Calculations on Li2ZrTeO6 (R3) with DFT (r2SCAN) yield a maximum electromechanical coupling coefficient k_t² of 0.5 %, a piezoelectric charge coefficient d33 along the direction of its maximum of 2.1 pC/N, a highest longitudinal piezoelectric stress constant of 0.45 C/m², a maximum e31,f of 0.85 C/m², a largest g33 over all crystal orientations of 13.4 mV m/N and a maximum energy harvesting figure of merit e31,f²/ε of 3.5 GPa.